{"formula": "a-HfO2 with 6.7 F/nm²", "case": "ligand transfer F* + Hhfac → hfac* + HF, which hands hfac to a top Hf atom (originally bonded to 5 F and 1 O), 1.19 nm² cell", "xc": "HSE06-D3(BJ)//r²SCAN+rVV10", "remark": "r2SCAN+rVV10 missed its lab check on barriers; a higher saddle may lie on the way; a lower path may exist; one patch of a glass that a learned potential made; the barrier may be largely the molecule's release from another site; the surface is metastable, as it has a lower form", "ΔE‡ relative to the adsorbed state [eV]": 1.08, "relative energy of the transition state, with the separated reactants as zero [eV]": -0.18, "barrier for the reverse step, starting from the adsorbed products [eV]": 0.08, "overall barrier including desorption (largest rise from any state to a later one) [eV]": 1.08}
{"formula": "adsorbate-free 2×1-reconstructed Si(001) surface in a 4-dimer simulation cell", "case": "reaction Si2H6(g) → Si2H5* + H* (dissociative adsorption) at the two atoms of one dimer (bare Si and bare Si), 1.18 nm² cell", "xc": "HSE06-D3(BJ)//r²SCAN+rVV10", "remark": "r2SCAN+rVV10 missed its lab check on barriers", "transition-state energy relative to the adsorbed state [eV]": 0.15, "ΔE‡ measured from the infinitely separated reactants [eV]": -0.61, "activation energy of the reverse reaction [eV]": 2.09, "overall activation energy, largest rise from any state to a later one [eV]": 0.15}
{"formula": "OH-terminated SiO2(101) (α-cristobalite, single silanols, 4.9 OH nm⁻²)", "case": "etch step (*NH)(*O)2SiF + HF(g) + HF(g) → (*NH)(*O)SiF2 + *OH + HF(g) (HF breaking the Si-O back bond, with a second HF as the proton's relay; NH in place of one of the site's O neighbours), 1.63 nm² cell", "xc": "RPBE//r²SCAN+rVV10", "remark": "r2SCAN+rVV10 missed its lab check on barriers; a higher saddle may lie on the way", "intrinsic activation barrier (referenced to the adsorbed reactants) [eV]": 1.68, "transition-state energy minus the sum of the isolated reactant energies [eV]": 0.97, "ΔE‡_rev (adsorbed products → TS) [eV]": 0.69}
{"formula": "Si(001) 2×1 surface without co-adsorbates", "case": "reaction SiH2* → SiH* + H* (decomposition of an adsorbed fragment; the group's H moves to a surface Si atom that is two bonds from its site) bridging the two atoms of one dimer (Si and Ge), 2.36 nm² cell", "xc": "rev-vdW-DF2//r²SCAN+rVV10", "remark": "r2SCAN+rVV10 missed its lab check on barriers; the path was followed in a higher electronic state", "ΔE‡ [eV]": 0.93, "activation energy of the reverse reaction [eV]": 0.83}
{"formula": "(0001) surface of β-Si3N4 covered by 6.0 NH2 and 6.0 NH per nm²", "case": "reaction N-H* + SiMe3(NMe2) → N-SiMe3* + HNMe2 (first ligand exchange), 1.50 nm² cell", "xc": "HSE06-D3(BJ)//r²SCAN+rVV10", "remark": "r2SCAN+rVV10 missed its lab check on barriers", "transition-state energy relative to the adsorbed state [eV]": 1.61, "ΔE‡ measured from the infinitely separated reactants [eV]": 1.02, "ΔE‡_rev (adsorbed products) [eV]": 1.90, "overall energy barrier including desorption (largest rise from any state to a later one) [eV]": 1.61}
{"formula": "amorphous Al2O3", "case": "reaction Al-O + NH3 → Al-NH2 + H-O of one molecule with one Al-O bond, at one 1.88 Å bond picked for a low transition state, with the attacked Al bonded to 5 O, and the leaving O to 3 Al at angles of 94° and 131° to the bond", "xc": "r²SCAN+rVV10", "remark": "barely checked against measurements; a learned potential made the glass; other bonds change too; probably about 0.2 eV too low, to judge by coupled cluster on molecules; the search is unsure in glasses with a metal; includes the molecule's move from another atom, where it may react more easily; the attacked bond doesn't fully break", "activation energy relative to the molecule's lowest-energy state next to the bond [eV]": 1.21}
{"formula": "clean NiAl(110)", "case": "reaction Mo(CO)6 → Mo(CO)5* + CO*, 0.92 nm² cell", "xc": "rev-vdW-DF2//r²SCAN+rVV10", "remark": "r2SCAN+rVV10 missed its lab check on barriers", "ΔE‡ (from the adsorbed state) [eV]": 0.01, "transition-state level, with the zero of energy at the separated reactants [eV]": -0.47}
{"formula": "Cu2O(100) with 5.6×10¹⁴ cm⁻² bridging OH (copper native oxide model)", "case": "reaction C4H9S* + H2O → BuSH + OH* at a full inhibitor layer of butanethiol (bound by BuSH + OH* → C4H9S* + H2O; 5.6 per nm²), 1.43 nm² cell", "xc": "rev-vdW-DF2//r²SCAN+rVV10", "remark": "r2SCAN+rVV10 missed its lab check on layers' densities and losses", "ΔE‡ (from the adsorbed state) [eV]": 2.06, "transition-state level, with the zero of energy at the separated reactants [eV]": 1.94, "net reaction energy with reactants and products at infinite separation [eV]": 1.29}
{"formula": "amorphous TiO2 with 4.1 OH per nm², carrying the product of Mo(CO)6 → Mo(CO)5* + CO", "case": "reaction Mo(CO)5* + H2 → Mo(CO)4(H2)* + CO, 1.46 nm² cell", "xc": "HSE06-D3(BJ)//r²SCAN+rVV10", "remark": "not checked against measurements; one patch of a glass that a learned potential made; the ligand could probably leave far faster unaided", "ΔE‡ (from the adsorbed state) [eV]": 1.09, "transition-state level, with the zero of energy at the separated reactants [eV]": 1.00}